First-principles data

Q: What does GGA-PBE give for Zr2CN(010) surface (C2/m, No. 12) (4.9 Å film)?
A: The calculated bandgap is 0.00 eV.

Q: What does GGA-PBEsol give for a neutral O vacancy (site 1 of 3) in TiSi3O8 (Cmmm, No. 65) (24-atom cell, from the pure elements)?
A: The energy of formation is 5.84 eV.

Task: estimate the GGA-PBE result for a neutral K self-interstitial in NaKTe (Pnma, No. 62) (24-atom cell).
Answer: largest displacement of a host atom 0.789 angstrom

Q: What does GGA-PBEsol give for InTaSe2 (P3m1, No. 156)?
A: The unit-cell parameter a is 3.389 angstrom and the c-axis lattice parameter is 9.230 angstrom.

Q: What does r2SCAN meta-GGA give for TlAs(110) surface (F-43m, No. 216) (6.7 Å film)?
A: The calculated smallest valence-to-conduction band gap at the same k-point is 0.490 eV.

Task: estimate the revTPSS result for neutral H in an interstitial position in ordered Si0.5Sn0.5 (Ama2, No. 40) (48-atom cell).
Answer: average DOS within approximately ±0.4 eV of the Fermi level 0.374 states/eV per atom

Q: What does optB88-vdW give for the (101) surface of RhPb2 (I4/mcm) (8.8 Å film) (remark: doubtful: it includes the strain energy of another functional's geometry)?
A: The surface energy γ is 0.56 J m-2.

Q: What does DFT-LDA give for WHfO4(100) surface (Cmmm, No. 65) (6.8 Å film)?
A: The calculated bandgap is 0.00 eV.